Computed values

| Compound | System | Theory | Remark | Result |
|---|---|---|---|---|
| amorphous HfO₂ surface at a coverage of 6.7 OH per nm² | surface O atom (bonded to 3 Hf; 3.9 Å below the adsorbate-free surface's top heavy atom) beside reacted MoOCl4 (split into Cl3MoO (on O) and Cl (on Hf)), surface coverage 0.84 nm⁻² | r2SCAN ΔSCF on r2SCAN+rVV10 geometries | its lab check passed, but had no case like this; one small patch, and a learned potential made the glass; other products may be lower | core-level O 1s binding energy (from the vacuum level of the adsorbate-free surface, calibrated to one measured line) 534.16 eV; core-level O 1s binding-energy shift (relative to the substrate's own line) -0.19 eV; initial-state part of the O 1s shift (relative to the substrate's own line) -0.25 eV; final-state (screening) part of the O 1s shift (relative to the substrate's own line) 0.06 eV |
| monoclinic HfO2(010) between Mo(110) electrodes | mean line of the regular O atoms 3 to 5.5 Å from the metal in the monoclinic HfO2(010) in a stack | r2SCAN ΔSCF | one small model of the interface; the oxide's binding energies are probably too high | core-level O 1s binding energy (from the Fermi level, calibrated to one measured line) 531.12 eV |
| clean (0001) surface of cobalt | O atom (in MoO2; bonded to Mo) of the adsorbed product of the step MoO2Cl* → MoO2* + Cl* (earlier: MoO2Cl2 dissociates at its bond to Cl), surface coverage 1.19 nm⁻² | r2SCAN ΔSCF on r2SCAN+rVV10 geometries | its lab check passed, but had no case like this; the product may have lower forms | core-level O 1s binding energy (from the Fermi level, calibrated to one measured line) 529.33 eV |
| amorphous InGaZnO₄ surface at a coverage of 6.9 OH per nm² | surface O atom (bonded to 2 H and In; donating an H bond to Cl, donating an H bond to O; 0.2 Å above the adsorbate-free surface's top heavy atom) beside intact adsorbed BCl3, surface coverage 0.86 nm⁻² | HSE06 ΔSCF on r2SCAN+rVV10 geometries | its lab check passed, but had no case like this; one small patch, and a learned potential made the glass; the surface is metastable, as it has a lower form; a bond of the surface opens | core-level O 1s binding energy (from the vacuum level of the adsorbate-free surface, calibrated to one measured line) 538.57 eV; core-level O 1s binding-energy shift (relative to the substrate's own line) 4.04 eV |
| bare monoclinic ZrO2(-111) | surface O atom (bonded to 3 Zr, and to Hf of the adsorbate; 0.3 Å below the adsorbate-free surface's top heavy atom) beside intact adsorbed HfCp(NMe2)3, coverage 0.75 per nm² | HSE06 ΔSCF on r2SCAN+rVV10 geometries | its lab check passed, but had no case like this | core-level O 1s binding energy (from the vacuum level of the adsorbate-free surface, calibrated to one measured line) 534.95 eV; core-level O 1s binding-energy shift (relative to the substrate's own line) -0.23 eV |
| TiN(001)/a-HfO₂/TiN(001) stack with 5.2 extra O atoms per nm² | O atom (bonded to 2 Ti at 1.85 to 2.08 Å and 1 Hf at 2.06 Å; 2.4 Å from the defect's centre; 1.5 Å outside the electrode's outer plane) at interstitial F (2.5 Å into the amorphous HfO2 from the electrode's outer plane) in a stack | LAK ΔSCF on r2SCAN geometries | atoms' shifts narrowly missed their lab check; one small model of the interface; the stack has a lower, rebuilt form; includes a wider rearrangement of the stack; atoms move off their sites; the oxide's binding energies are probably too high | core-level O 1s binding energy (from the Fermi level, calibrated to one measured line) 529.26 eV |
| amorphous SiO2 with 4.1 OH per nm² | surface O atom (bonded to Si, and to Hf of the adsorbate; accepting an H bond from O; 0.1 Å below the adsorbate-free surface's top heavy atom) beside reacted Hf(NEt2)4 (turned into C16H41HfN4 (with H from the slab, on O)), coverage 0.34 per nm² | r2SCAN ΔSCF on r2SCAN+rVV10 geometries | its lab check passed, but had no case like this; one small patch, and a learned potential made the glass; the surface is metastable, as it has a lower form; other products may be lower | core-level O 1s binding energy (from the vacuum level of the adsorbate-free surface, calibrated to one measured line) 536.29 eV; core-level O 1s binding-energy shift (relative to the substrate's own line) -1.92 eV; initial-state part of the O 1s shift (relative to the substrate's own line) -1.33 eV; final-state (screening) part of the O 1s shift (relative to the substrate's own line) -0.59 eV |
| In₂O₃(111) (bixbyite, hydroxylated, bridging OH: 3.4 nm⁻²) | surface O atom (bonded to 3 In; 0.8 Å below the surface's top heavy atom; one of 9 alike) | PBEsol ΔSCF on r2SCAN+rVV10 geometries | - | core-level O 1s binding energy (from the vacuum level, calibrated to one measured line) 533.86 eV; core-level O 1s binding-energy shift (relative to the substrate's own line) -0.19 eV |
| Al₂O₃/SiO₂ (IL)/Si(001) | mean line of the regular O atoms inside the amorphous SiO2 on the channel's upper face in a stack | HSE06 ΔSCF | one small model of the interface | core-level O 1s binding energy (from the valence band maximum of Si, calibrated to one measured line) 532.27 eV |
| clean, distorted cubic TaN(100) surface | O atom (bonded to C, and to Ta of the surface; accepting an H bond from O) of intact adsorbed acetylacetone (enol), surface coverage 0.65 nm⁻² | RPBE ΔSCF on r2SCAN+rVV10 geometries | its lab check passed, but had no case like this; the thin slab distorts; the surface is metastable, as it has a lower form; the slab is probably too thin, so it may be 0.4 eV off; at best metastable, as a reacted form is lower | core-level O 1s binding energy (from the Fermi level, calibrated to one measured line) 531.72 eV |
| Al₂O₃(0001) (α phase, clean surface) | surface O atom (bonded to 3 Al, and to Nb of the adsorbate; 0.1 Å below the adsorbate-free surface's top heavy atom; O-Al 1.82 to 1.99 Å, O-adsorbate Nb 2.17 Å) beside reacted NbCl5 (split into Cl4Nb (on Al and O) and Cl (on Al)), surface coverage 0.73 nm⁻² | PBEsol ΔSCF on r2SCAN+rVV10 geometries | its lab check passed, but had no case like this; other products may be lower | core-level O 1s binding energy (from the vacuum level of the adsorbate-free surface, calibrated to one measured line) 536.47 eV; core-level O 1s binding-energy shift (relative to the substrate's own line) 1.01 eV |
| Ru(0001) with one hcp-bound O atom per four top-layer Ru atoms (2×2 periodicity) | O atom (in CO; bonded to C) of reacted Cr(CO)6 (split into C5CrO5 (on Ru) and CO (on Ru)), surface coverage 0.99 nm⁻² | PBEsol ΔSCF on r2SCAN+rVV10 geometries | its lab check passed, but had no case like this; other products may be lower | core-level O 1s binding energy (from the Fermi level, calibrated to one measured line) 531.79 eV |
| TaN(001)/a-Al₂O₃/TaN(001) stack with 4.8 extra O atoms per nm² | O atom (bonded to 3 Al at 1.81 to 1.82 Å; 3.7 Å into the amorphous Al2O3 from the electrode's outer plane) in a stack | LAK ΔSCF on r2SCAN geometries | atoms' shifts narrowly missed their lab check; one small model of the interface; the stack has a lower, rebuilt form; the oxide's binding energies are probably too high | core-level O 1s binding energy (from the Fermi level, calibrated to one measured line) 532.57 eV |
| clean (111) surface of iridium | O atom (in O3Ru; bonded to Ru) of reacted RuO4 (split into O3Ru (on Ir) and O (on Ir)), surface coverage 0.98 nm⁻² | RPBE ΔSCF on r2SCAN+rVV10 geometries | its lab check passed, but had no case like this; other products may be lower | core-level O 1s binding energy (from the Fermi level, calibrated to one measured line) 529.41 eV |
| clean NiSi(010) (Pnma setting, b the shortest axis) | O atom (bonded to C) of intact adsorbed CO2, surface coverage 0.89 nm⁻² | r2SCAN ΔSCF on r2SCAN+rVV10 geometries | its lab check passed, but had no case like this; the thin slab distorts; the surface is metastable, as it has a lower form | core-level O 1s binding energy (from the Fermi level, calibrated to one measured line) 530.58 eV |
| bare Mo(110) | O atom (bonded to C, and to Mo of the surface) of intact adsorbed W(CO)6, coverage 0.89 per nm² | PBEsol ΔSCF on r2SCAN+rVV10 geometries | its lab check passed, but had no case like this; partly dissociated, with a bond stretched by over 18% | core-level O 1s binding energy (from the Fermi level, calibrated to one measured line) 531.16 eV |
| hydroxylated anatase TiO₂(001) surface (4.7 terminal OH/nm²) | O atom (in ClMoO2; bonded to Mo, and to Ti of the surface) of the adsorbed product of the step O-H* + MoO2Cl2 → O-MoO2Cl* + HCl, surface coverage 0.78 nm⁻² | PBEsol ΔSCF on r2SCAN+rVV10 geometries | its lab check passed, but had no case like this; the real surface's full reconstruction is left out; the product may have lower forms | core-level O 1s binding energy (from the vacuum level of the adsorbate-free surface, calibrated to one measured line) 536.23 eV; core-level O 1s binding-energy shift (relative to the substrate's own line) 0.55 eV |
| bare Rh(111) | O atom (in MoO2; bonded to Mo) of the adsorbed product of the step MoO2Cl* → MoO2* + Cl* (earlier: MoO2Cl2 dissociates at its bond to Cl), coverage 1.01 per nm² | r2SCAN ΔSCF on r2SCAN+rVV10 geometries | its lab check passed, but had no case like this; the product may have lower forms | core-level O 1s binding energy (from the Fermi level, calibrated to one measured line) 528.96 eV |
| gaseous bis(acetylacetonato)platinum (Pt(acac)2) | O atom (bonded to C and Pt; one of 4 alike), free molecule | PBEsol ΔSCF on r2SCAN+rVV10 geometries | its lab check passed, but lacked some of these elements | core-level O 1s binding energy (from the vacuum level, calibrated to one measured line) 537.56 eV; core-level O 1s binding-energy shift (relative to O bonded to 2 H in gaseous H2O) -2.34 eV |
| W(110)/m-HfO₂(010)/W(110) stack with 5.6 extra O atoms per nm² | O atom (bonded to 4 Hf at 2.12 to 2.25 Å; 4.4 Å into the monoclinic HfO2(010) from the electrode's outer plane) in a stack | LAK ΔSCF on r2SCAN geometries | atoms' shifts narrowly missed their lab check; one small model of the interface; the oxide's binding energies are probably too high | core-level O 1s binding energy (from the Fermi level, calibrated to one measured line) 531.38 eV |
| clean (111) surface of copper | O atom (bonded to H and C, and to Cu of the surface; donating an H bond to O) of intact adsorbed hexafluoroacetylacetone (enol), surface coverage 1.14 nm⁻² | RPBE ΔSCF on r2SCAN+rVV10 geometries | its lab check passed, but had no case like this | core-level O 1s binding energy (from the Fermi level, calibrated to one measured line) 532.32 eV |
| hydroxylated rutile SnO2(110), with 4.7 terminal OH and 4.7 bridging OH per nm² | surface O atom (bonded to H and Sn; accepting an H bond from O; level with the surface's top heavy atom; one of 6 alike) | PBEsol ΔSCF on r2SCAN+rVV10 geometries | its lab check passed, but had no case like this | core-level O 1s binding energy (from the vacuum level, calibrated to one measured line) 536.59 eV; core-level O 1s binding-energy shift (relative to the substrate's own line) 0.65 eV |